formula, symmetry, method, colour parameter L*, a* coordinate in CIELAB color space, colour coordinate b*, C* (CIELAB color)
MgHfTi, "Cmcm, orthorhombic", DFT (r2SCAN), 83, 0.00, 4, 4
ReGe2, "C2/m, monoclinic", DFT (r2SCAN), 70, 2, -3, 4